Crystal & Case & Functional & Remark & Core-level In 3d binding-energy shift (relative to its element's mean in the defect-free film) [eV] \\
\hline
InGaZnO4 in a low-density amorphous state at 4.75 g/cm³ & In atom (neighbours O at 2.03, 2.08, 2.10 and 2.44 Å; H at 1.78 Å; nearest metal Zn at 2.90 Å; 1.78 Å from the defect) at an O vacancy holding one H (charge +1; as H on metal; the missing O was bonded to 1 In, 1 Ga and 1 Zn; nearest metals Zn at 1.8 Å, Ga at 2.2 Å, In at 2.2 Å, Ga at 3.2 Å and Zn at 3.7 Å) & HSE06 ΔSCF on r2SCAN geometries & not checked against measurements; a learned potential made the glass; without the cell's charged background, about 0.2 eV higher per unit of positive charge & 0.21 \\